Simulation summary

Task: estimate the r2SCAN meta-GGA result for the P-S complex formed by replacing two Cu atoms with one P and one S in copper (Fm-3m) (108-site supercell, 3.14 Å apart, on lattice sites 2.53 Å apart, sharing no host neighbours) (remark: this method missed its lab check on indium's pairs in Cu and Ag).
Answer: binding energy (positive if they attract) 0.140 eV

Q: What does r²SCAN+rVV10 give for single Fe atom on free-standing monolayer 1H-MoTe2 with a single Mo vacancy (remark: this method missed its lab check)?
A: The binding energy (at its deepest site, against the free atom, positive if bound) is 6.84 eV, the energy relative to bulk Fe (at its deepest site) is -1.96 eV and the energy relative to an adatom on the pristine sheet (at its deepest site) is -5.30 eV.

Q: What does RPBE on rescaled r²SCAN geometries give for the defect pair of copper and off-center sulfur, each replacing one aluminum atom, in aluminum (Fm-3m) (108-site supercell, pair separation 4.10 Å, lattice-site separation 4.88 Å, 2 common host neighbors, S coordinated by 3 Al) (remark: the same calculation in r2SCAN missed its lab check on indium's pairs in Cu and Ag; takes r2SCAN's k-mesh correction, which is too large for this functional; may include binding to the vacancy beside S; may not be converged with the k-mesh)?
A: The binding energy (positive if they attract) is 0.052 eV.

Task: estimate the HSE06+rVV10 on r²SCAN+rVV10 geometries result for lone Ru atom on a substrate-free h-BN monolayer having a single vacancy at an N site (remark: the same calculation in r2SCAN+rVV10 missed its lab check).
Answer: binding energy (at its deepest site, against the free atom, positive if bound) 5.98 eV, energy relative to the free atom (at the transition state for passing through) -1.92 eV, energy relative to an adatom on the pristine sheet (at its deepest site) -5.17 eV and energy relative to an adatom on the pristine sheet (at the transition state for passing through) -1.12 eV

Q: What does rev-vdW-DF2 on r²SCAN+rVV10 geometries give for single Ta atom on free-standing monolayer 1H-WSe2 with a single W vacancy (remark: the same calculation in r2SCAN+rVV10 missed its lab check)?
A: The binding energy (at its deepest site, against the free atom, positive if bound) is 14.05 eV and the energy relative to an adatom on the pristine sheet (at its deepest site) is -12.23 eV.

Q: What does rev-vdW-DF2 on r²SCAN+rVV10 geometries give for one aluminum atom on an unsupported 1H-MoS2 monolayer with two neighbouring sulfur vacancies on the upper side (remark: the same calculation in r2SCAN+rVV10 missed its lab check)?
A: The binding energy (at its deepest site, against the free atom, positive if bound) is 2.68 eV, the energy relative to the free atom (at the transition state for passing through) is 0.20 eV, the energy relative to an adatom on the pristine sheet (at its deepest site) is -1.18 eV and the energy relative to an adatom on the pristine sheet (at the transition state for passing through) is 1.69 eV.

Q: What does rev-vdW-DF2 on r²SCAN+rVV10 geometries give for single Li atom on free-standing graphene with a six-atom vacancy (one ring removed) whose 6 edge atoms are substituted by O (remark: the same calculation in r2SCAN+rVV10 missed its lab check)?
A: The binding energy (at its deepest site, against the free atom, positive if bound) is 1.94 eV and the energy relative to an adatom on the pristine sheet (at its deepest site) is -0.63 eV.

Q: What does RPBE on r²SCAN+rVV10 geometries give for one Pd atom on substrate-free monolayer 1H-WSe2 with a W-centred vacancy including three of its first-shell Se atoms (cut from the top face) (remark: the same calculation in r2SCAN+rVV10 missed its lab check)?
A: The binding energy (at its deepest site, against the free atom, positive if bound) is 3.82 eV, the energy relative to the free atom (at the transition state for passing through) is -3.05 eV, the energy relative to an adatom on the pristine sheet (at its deepest site) is -2.65 eV and the energy relative to an adatom on the pristine sheet (at the transition state for passing through) is -1.89 eV.

Task: estimate the RPBE on r²SCAN+rVV10 geometries result for a single Mo atom on free-standing graphene with a three-atom vacancy (remark: the same calculation in r2SCAN+rVV10 missed its lab check).
Answer: binding energy (at its deepest site, against the free atom, positive if bound) 6.83 eV and energy relative to an adatom on the pristine sheet (at its deepest site) -7.00 eV

Task: estimate the rev-vdW-DF2 on r²SCAN+rVV10 geometries result for one Pt atom on defect-free freestanding single-layer 1H-MoSe2 (remark: the same calculation in r2SCAN+rVV10 missed its lab check).
Answer: binding energy (at its deepest site, against the free atom, positive if bound) 2.95 eV

Q: What does rev-vdW-DF2 on r²SCAN+rVV10 geometries give for a single Mo adatom on free-standing pristine monolayer 1H-MoS2 under 6% biaxial tensile strain (remark: the same calculation in r2SCAN+rVV10 missed its lab check)?
A: The binding energy (at its deepest site, against the free atom, positive if bound) is 4.61 eV.

Q: What does HSE06+rVV10 on r²SCAN+rVV10 geometries give for one Sn atom on defect-free freestanding single-layer 1H-WSe2 (remark: the same calculation in r2SCAN+rVV10 missed its lab check)?
A: The binding energy (at its deepest site, against the free atom, positive if bound) is 0.98 eV and the energy relative to the free atom (at the transition state for passing through) is 3.58 eV.

Task: estimate the RPBE on r²SCAN+rVV10 geometries result for one Ga atom on free-standing monolayer h-BN with a four-atom hole (one B and its three neighbours) (remark: the same calculation in r2SCAN+rVV10 missed its lab check).
Answer: binding energy (at its deepest site, against the free atom, positive if bound) 0.74 eV and energy relative to an adatom on the pristine sheet (at its deepest site) -0.81 eV

Task: estimate the rev-vdW-DF2 on r²SCAN+rVV10 geometries result for one Y atom on substrate-free monolayer 1H-WS2 with a W-centred vacancy including three of its first-shell S atoms (cut from the top face) (remark: the same calculation in r2SCAN+rVV10 missed its lab check).
Answer: binding energy (at its deepest site, against the free atom, positive if bound) 6.71 eV, energy relative to the free atom (at the transition state for passing through) -5.80 eV, energy relative to an adatom on the pristine sheet (at its deepest site) -4.78 eV and energy relative to an adatom on the pristine sheet (at the transition state for passing through) -3.88 eV

Task: estimate the rev-vdW-DF2 on r²SCAN+rVV10 geometries result for one Bi adatom on free-standing 1L 1H-MoS2 with one substitutional Nb (Nb_Mo) (remark: the same calculation in r2SCAN+rVV10 missed its lab check).
Answer: binding energy (at its deepest site, against the free atom, positive if bound) 1.49 eV, energy relative to the free atom (at the transition state for passing through) 5.93 eV, energy relative to an adatom on the pristine sheet (at its deepest site) -1.09 eV and energy relative to an adatom on the pristine sheet (at the transition state for passing through) 6.33 eV

Task: estimate the r²SCAN+rVV10 result for lone Zn adatom on a suspended h-BN sheet, one layer thick, with a tetravacancy of one N and its three neighbours, its 6 edge atoms replaced by O (remark: this method missed its lab check).
Answer: binding energy (at its deepest site, against the free atom, positive if bound) 0.20 eV, energy relative to the free atom (at the transition state for passing through) 1.09 eV, energy relative to bulk Zn (at its deepest site) 1.49 eV, energy relative to bulk Zn (at the transition state for passing through) 2.78 eV, energy relative to an adatom on the pristine sheet (at its deepest site) -0.06 eV and energy relative to an adatom on the pristine sheet (at the transition state for passing through) 1.23 eV

Q: What does RPBE on r²SCAN+rVV10 geometries give for one Pt atom on defect-free freestanding single-layer 1H-WSe2 (remark: the same calculation in r2SCAN+rVV10 missed its lab check)?
A: The binding energy (at its deepest site, against the free atom, positive if bound) is 1.74 eV and the energy relative to the free atom (at the transition state for passing through) is 1.31 eV.

Task: estimate the RPBE on r²SCAN+rVV10 geometries result for one Pb atom on free-standing pristine monolayer GaS (remark: the same calculation in r2SCAN+rVV10 missed its lab check).
Answer: binding energy (at its deepest site, against the free atom, positive if bound) 0.32 eV and energy relative to the free atom (at the transition state for passing through) 2.82 eV

Q: What does RPBE on r²SCAN+rVV10 geometries give for Ti adatom on a free-standing 1T-HfS2 monolayer containing a single top-layer S vacancy (remark: the same calculation in r2SCAN+rVV10 missed its lab check; a site away from the opening is lower)?
A: The binding energy (at its deepest site, against the free atom, positive if bound) is 4.33 eV and the energy relative to an adatom on the pristine sheet (at its deepest site) is -0.26 eV.

Q: What does HSE06+rVV10 on r²SCAN+rVV10 geometries give for one Bi atom on free-standing monolayer 1T-PtSe2 with one Pt vacancy (remark: the same calculation in r2SCAN+rVV10 missed its lab check; a much deeper state that heals the lattice may be missing)?
A: The binding energy (at its deepest site, against the free atom, positive if bound) is 3.79 eV and the energy relative to an adatom on the pristine sheet (at its deepest site) is -2.76 eV.

Q: What does r²SCAN+rVV10 give for W adatom on a free-standing 1H-MoS2 monolayer containing a single top-layer S vacancy (remark: this method missed its lab check; a lower state that displaces an atom of the sheet isn't counted)?
A: The binding energy (at its deepest site, against the free atom, positive if bound) is 4.70 eV, the energy relative to bulk W (at its deepest site) is 3.66 eV and the energy relative to an adatom on the pristine sheet (at its deepest site) is -2.77 eV.

Q: What does r²SCAN+rVV10 give for one Pd atom on free-standing monolayer 1H-MoS2 with Nb in place of one Mo (remark: this method missed its lab check)?
A: The binding energy (at its deepest site, against the free atom, positive if bound) is 3.04 eV, the energy relative to the free atom (at the transition state for passing through) is 2.09 eV, the energy relative to bulk Pd (at its deepest site) is 1.40 eV, the energy relative to bulk Pd (at the transition state for passing through) is 6.53 eV, the energy relative to an adatom on the pristine sheet (at its deepest site) is -0.39 eV and the energy relative to an adatom on the pristine sheet (at the transition state for passing through) is 4.74 eV.

Q: What does r²SCAN+rVV10 give for one In atom on free-standing monolayer 1H-MoS2 with a 21.8° tilt boundary of pentagons and heptagons, with S-S bonds (remark: this method missed its lab check)?
A: The binding energy (at its deepest site, against the free atom, positive if bound) is 2.54 eV, the energy relative to the free atom (at the transition state for passing through) is -0.49 eV, the energy relative to bulk In (at its deepest site) is 0.10 eV, the energy relative to bulk In (at the transition state for passing through) is 2.16 eV, the energy relative to an adatom on the pristine sheet (at its deepest site) is -1.14 eV and the energy relative to an adatom on the pristine sheet (at the transition state for passing through) is 0.91 eV.

Q: What does RPBE on r²SCAN+rVV10 geometries give for one Ni atom on free-standing graphene with a Stone-Wales defect (remark: the same calculation in r2SCAN+rVV10 missed its lab check)?
A: The binding energy (at its deepest site, against the free atom, positive if bound) is 1.24 eV, the energy relative to the free atom (at the transition state for passing through) is 2.00 eV, the energy relative to an adatom on the pristine sheet (at its deepest site) is -0.48 eV and the energy relative to an adatom on the pristine sheet (at the transition state for passing through) is 2.76 eV.

Task: estimate the r²SCAN+rVV10 result for Sn adatom on a free-standing 1T-HfS2 monolayer containing a single top-layer S vacancy (remark: this method missed its lab check).
Answer: binding energy (at its deepest site, against the free atom, positive if bound) 2.97 eV, energy relative to the free atom (at the transition state for passing through) 0.97 eV, energy relative to bulk Sn (at its deepest site) 0.42 eV, energy relative to bulk Sn (at the transition state for passing through) 4.36 eV, energy relative to an adatom on the pristine sheet (at its deepest site) -1.03 eV and energy relative to an adatom on the pristine sheet (at the transition state for passing through) 2.92 eV

Task: estimate the rev-vdW-DF2 on r²SCAN+rVV10 geometries result for single Li atom on free-standing monolayer 1H-MoTe2 with a single Mo vacancy (remark: the same calculation in r2SCAN+rVV10 missed its lab check).
Answer: binding energy (at its deepest site, against the free atom, positive if bound) 3.00 eV, energy relative to the free atom (at the transition state for passing through) -1.91 eV, energy relative to an adatom on the pristine sheet (at its deepest site) -1.67 eV and energy relative to an adatom on the pristine sheet (at the transition state for passing through) -0.58 eV

Q: What does rev-vdW-DF2 give for single W atom on free-standing monolayer 1H-TaS2 with a single Ta vacancy (remark: the same calculation in r2SCAN+rVV10 missed its lab check)?
A: The binding energy (at its deepest site, against the free atom, positive if bound) is 13.45 eV, the energy relative to bulk W (at its deepest site) is -4.71 eV and the energy relative to an adatom on the pristine sheet (at its deepest site) is -7.19 eV.

Task: estimate the rev-vdW-DF2 on r²SCAN+rVV10 geometries result for one Sr atom on defect-free freestanding single-layer 1H-MoS2 (remark: the same calculation in r2SCAN+rVV10 missed its lab check).
Answer: binding energy (at its deepest site, against the free atom, positive if bound) 1.19 eV and energy relative to the free atom (at the transition state for passing through) 6.26 eV

Task: estimate the r²SCAN+rVV10 result for a single Rh atom on free-standing graphene with a three-atom vacancy (remark: this method missed its lab check).
Answer: binding energy (at its deepest site, against the free atom, positive if bound) 7.48 eV, energy relative to bulk Rh (at its deepest site) -1.70 eV and energy relative to an adatom on the pristine sheet (at its deepest site) -6.09 eV

Q: What does HSE06+rVV10 on r²SCAN+rVV10 geometries give for one Co atom on a free-standing trigonal-prismatic (1H) MoTe2 monolayer lacking one Te atom in the upper face and the Te atom directly beneath it (remark: the same calculation in r2SCAN+rVV10 missed its lab check)?
A: The binding energy (at its deepest site, against the free atom, positive if bound) is 3.20 eV, the energy relative to the free atom (at the transition state for passing through) is -2.31 eV, the energy relative to an adatom on the pristine sheet (at its deepest site) is -1.96 eV and the energy relative to an adatom on the pristine sheet (at the transition state for passing through) is -1.07 eV.

Task: estimate the HSE06+rVV10 on r²SCAN+rVV10 geometries result for K adatom on a free-standing 1T-PtS2 monolayer containing a single top-layer S vacancy (remark: the same calculation in r2SCAN+rVV10 missed its lab check).
Answer: binding energy (at its deepest site, against the free atom, positive if bound) 3.16 eV, energy relative to the free atom (at the transition state for passing through) 2.00 eV, energy relative to an adatom on the pristine sheet (at its deepest site) -1.06 eV and energy relative to an adatom on the pristine sheet (at the transition state for passing through) 4.10 eV

Q: What does RPBE on r²SCAN+rVV10 geometries give for single W atom on freestanding 1T-TiS2 monolayer with two S vacancies at nearest sites on opposite faces (remark: the same calculation in r2SCAN+rVV10 missed its lab check; the empty opening is metastable; a lower state that displaces an atom of the sheet isn't counted)?
A: The binding energy (at its deepest site, against the free atom, positive if bound) is 5.44 eV and the energy relative to an adatom on the pristine sheet (at its deepest site) is -0.39 eV.